Computed values

Crystal, Space group, System, Method, Remark, Result
triclinic PbLa6O20P4, P-1, -, HSE06, -, clamped-ion dielectric permittivity ε(∞) 3.42; lowest optical phonon frequency ω_opt(Γ) -28 cm⁻¹; highest Γ-point phonon frequency including LO–TO splitting 1165 cm⁻¹
tetragonal Ir4Ba3Ge16(1 1 6), I4/mmm, -, r2SCAN+rVV10, -, γ_surf 0.99 J/m^2
orthorhombic Al5Ti2Ge(0 0 1), Cmmm, -, PBEsol, -, electron work function 4.12 eV
triclinic Ir8NiBa7F48, P1, -, r2SCAN, -, crystal density 6.27 g/cm^3; energy relative to the most stable decomposition products 29 meV/atom; cohesive energy of the solid 4.44 eV per atom
Sr2Th3Hf5N10, C2/m, -, r2SCAN, -, average surface energy of the equilibrium crystal shape 1.05 J/m^2; percentage of total facet area from the dominant form in the equilibrium morphology 59 %; ECS flatness 1.37; elongation of the crystal's equilibrium form 1.06; Wulff crystal sphericity 0.79; 5 nm particle formation energy -1.569 eV per atom
Ru2AlAs, P21, (001) surface, r2SCAN, may be polar, γ_surf 1.88 J/m^2
Al4GeSiTe2, I-42m, (110) surface, r2SCAN+rVV10, -, γ_surf 0.92 J/m^2
Ni3Sn2Si2, P21/m, -, r2SCAN, -, E_f -0.25 eV per atom
triclinic Sn15MoGe8Si7As, P1, -, r2SCANh, -, volume per atom 27.7 Å^3/atom
tetragonal Bi2Ga6Rh8Ba(0 0 1), P4/mmm, -, r2SCAN, -, γ_surf 0.29 J/m^2
tetragonal Fe2SrO4, I422, -, r2SCAN+U, -, shear modulus G 27 GPa; tensile modulus 70 GPa
trigonal Al5Mg3BiLa12Se27, P3, neutral V_Se, r2SCAN, -, ΔM_tot per vacancy 0.00 Bohr magnetons
triclinic NbSe3Br, P-1, -, r2SCAN+rVV10, -, E_f -0.74 eV per atom
cubic NbHfSrBaO6, F-43m, -, r2SCAN, the magnetic order is undecided, largest local moment 0.15 Bohr magnetons; magnetization 0.03 T; absolute value of the spin polarization at E_F 11 %; energy by which FM order is favored over the best competing order 2 meV per magnetic atom
cubic PdSbAs, P213, -, r2SCAN+rVV10, -, volume per atom 20.4 Å^3/atom
BaThCuZnSi2, P21/m, -, r2SCAN, -, shear modulus G 47 GPa; tensile modulus 116 GPa